Computed values

compound & symmetry & method & theoretical least direct gap [eV] \\
\hline
Pb₂ScRuO₆ & C2/m & HSE06 & 1.82 \\